Within Meep, on r2SCAN, ErMn4Si4Zr [P4/mmm, #123] (gap: HSE06) is found to have a mask's difference in best focus between two pitches of 5.4 nm and a contrast of the mask's dense lines of 96.6 %.

Within r²SCAN, NaS2Sc [R-3m, #166] is found to have a lattice thermal conductivity along a at 300 K by the Boltzmann equation in r2SCAN of 8.04 W/(m K), a lattice thermal conductivity along b at 300 K by the Boltzmann equation in r2SCAN of 8.04 W/(m K), a lattice thermal conductivity along c at 300 K by the Boltzmann equation in r2SCAN of 3.25 W/(m K), a free path beyond which half of the heat is carried at 300 K by the Boltzmann equation in r2SCAN of 13.4 nm, a mean lattice thermal conductivity with one isotope of each element at 300 K by the Boltzmann equation in r2SCAN of 6.48 W/(m K) and a share of the heat-carrying phonons' scattering that is by four-phonon collisions at 300 K by the Boltzmann equation in r2SCAN of 15.0 %.